Formula, Case, Method, Smaller of the two new carbon–germanium bond lengths in the product structure [angstrom], Bond length d_C–Ge in the reaction product (longer of two new bonds) [angstrom]
2×1-reconstructed clean Si(001), "reaction C2H2(g) → C2H2* (addition to dangling bonds; one C atom bonds to each site) at the two atoms of one dimer (bare Ge and bare Ge), 2.36 nm² simulation cell", r2SCAN+rVV10, 1.97, 1.99
2×1-reconstructed clean Ge(001), "reaction C2H2(g) → C2H2* (addition to dangling bonds; one C atom bonds to each site) at the two atoms of one dimer (bare Ge and bare Ge), 2.56 nm² simulation cell", r2SCAN+rVV10, 1.97, 1.99